Calculations on Co_5 cluster on the bare TiN(111) surface with Ti as the outermost layer (lowest-energy isomer identified, without surface reaction) with RPBE (remark: the same calculation in r2SCAN+rVV10 missed its lab check; the slab's magnetism may be an artefact) yield a cluster binding energy per atom vs. separated adatoms on the surface (positive = bound) of 0.21 eV, an E_detach (one atom to an isolated adatom) of 0.47 eV, an energy per atom relative to the bulk metal of 0.19 eV, an average binding energy per atom of the supported cluster, free-atom reference (positive = bound) of 4.17 eV and an E_3 + E_2 − EN (adsorbed clusters, N the total number of atoms) of 0.64 eV.
Calculations on Co 3-atom cluster on dimerized Si(100)-(2×1) carrying a single F on every dimer atom (most stable isomer identified, with any surface reaction) with rev-vdW-DF2 (remark: the same calculation in r2SCAN+rVV10 missed its lab check; an atom lies within the surface; it reacts with the surface, and a lower structure may well be missing) yield a cluster binding energy per atom vs. separated adatoms on the surface (positive = bound) of -0.18 eV, an energy per atom relative to the bulk metal of 1.14 eV and an average binding energy per atom of the supported cluster, free-atom reference (positive = bound) of 4.03 eV.